Computed values

Formula, Symmetry, Case, Functional, Remark, Result
RuMoWTiO8, Pm, -, AM05, -, density of states N(E) averaged over approximately E_F ± 0.4 eV 0.427 states/eV per atom
Ru, I4/mmm, -, DFT (r2SCAN), -, density of states N(E) averaged over approximately E_F ± 0.4 eV 1.929 states/eV per atom
Fe₆Co₂PtNi₃, "Pm, monoclinic", +2.4% biaxial strain in the (001) plane, DFT-PBE, -, density of states N(E) averaged over approximately E_F ± 0.4 eV 0.948 states/eV per atom; spin polarization P close to the Fermi level -49.76 %; maximum local spin moment 2.725 μB; E_strain 6.296 meV per atom; direction-averaged in-plane stress σ_ip (positive for tension) 3.334 GPa
Pt₃Ni₄, "C2/m, monoclinic", no spin, DFT (r2SCAN), doubtful, density of states N(E) averaged over approximately E_F ± 0.4 eV 1.839 states/eV per atom
orthorhombic PdSe2, Pbca, -, AM05, -, density of states N(E) averaged over approximately E_F ± 0.4 eV 0.591 states/eV per atom
Pd3Co3GeSi2, P-6, spins ferromagnetic, DFT-PBEsol, -, density of states N(E) averaged over approximately E_F ± 0.4 eV 0.832 states/eV per atom; spin polarization P close to the Fermi level -45.02 %; maximum local spin moment 0.645 μB
AlB₇Sb₈, "P6̄m2, hexagonal", -, PBE+D3(BJ), doubtful, density of states N(E) averaged over approximately E_F ± 0.4 eV 0.106 states/eV per atom
Fe₃Co₂Ni₇, "P4̄m2, tetragonal", -1.2% biaxial strain in the (001) plane, DFT-PBEsol, -, density of states N(E) averaged over approximately E_F ± 0.4 eV 0.819 states/eV per atom; spin polarization P close to the Fermi level -51.15 %; maximum local spin moment 2.747 μB; E_strain 2.869 meV per atom; direction-averaged in-plane stress σ_ip (positive for tension) -3.551 GPa